Crystal; Symmetry; System; experimental value; Theory; Remark; Result
cubic intermetallic AuGa₂; Fm3̄m; uniaxial strain ∥ [001]: +3%, transverse dimensions constant; -; GGA-PBEsol; -; "D(E) averaged from about 0.2 eV below to about 0.2 eV above E_F 0.321 states/eV per atom; mean Fermi velocity ⟨v_F⟩ 11.02 10⁵ m/s; free-carrier plasma energy averaged over all directions 7.571 eV; intraband plasma frequency ω_p (E ∥ ab) 7.502 eV; intraband plasma energy for polarisation parallel to the c axis 7.708 eV; ⟨ρλ⟩ (orientational average) 10.23 10⁻¹⁶ Ω m²"
Ta3Ni; Pm-3m; on the lattice of Mo3Ni; -; LDA; -; "D(E) averaged from about 0.2 eV below to about 0.2 eV above E_F 1.072 states/eV per atom; mean Fermi velocity ⟨v_F⟩ 4.163 10⁵ m/s; largest local spin magnetic moment μ_spin 0.000 Bohr magnetons"
cubic intermetallic TaMo; Pm3̄m; same cell size and shape as WMo; -; GGA-PBE; -; "D(E) averaged from about 0.2 eV below to about 0.2 eV above E_F 0.558 states/eV per atom; VRH shear modulus G 100.3 GPa; VRH-averaged elastic modulus E 269.2 GPa; C11 455.1 GPa; C12 198.1 GPa; C44 84.90 GPa"
rhombohedral calcium nitride Ca₂N; R3̄m; -; -; r2SCAN+SOC; -; "D(E) averaged from about 0.2 eV below to about 0.2 eV above E_F 0.261 states/eV per atom; mean Fermi velocity ⟨v_F⟩ 5.285 10⁵ m/s"
CuAl; P-6m2; -; CuAl (body-centred orthorhombic): Young's modulus = 138 GPa; GGA-PBEsol; -; "D(E) averaged from about 0.2 eV below to about 0.2 eV above E_F 0.232 states/eV per atom; mean Fermi velocity ⟨v_F⟩ 8.346 10⁵ m/s; VRH shear modulus G 52.74 GPa; VRH-averaged elastic modulus E 138.3 GPa; C11 175.7 GPa; C12 87.73 GPa"
hexagonal intermetallic Ti₂Li; P6₃/mmc; -; -; LDA; -; "D(E) averaged from about 0.2 eV below to about 0.2 eV above E_F 1.903 states/eV per atom; largest local spin magnetic moment μ_spin 0.000 Bohr magnetons"
orthorhombic intermetallic CaSn; Cmcm; -; -; GGA-PBE; -; D(E) averaged from about 0.2 eV below to about 0.2 eV above E_F 0.486 states/eV per atom
tetragonal copper zinc oxide CuZn₂O₃; I4/mmm; -; -; LDA; doubtful; D(E) averaged from about 0.2 eV below to about 0.2 eV above E_F 0.478 states/eV per atom